interstitial H near the interface of SiO2 on Si0.75Ge0.25(001) strained to Si (0.9 Å into the Si0.75Ge0.25 from interface 2, bonded to 2 Si at charge +1, bonded to 1 Si at charge -1) was studied in TASK (remark: one site in one model; a metastable level in HSE06; the same calculation in HSE06 missed its lab check), where its Et − Ev (+1/0), Si₀.₇₅Ge₀.₂₅ equals 0.57 eV and its Et − Ev (0/-1), Si₀.₇₅Ge₀.₂₅ equals 0.29 eV.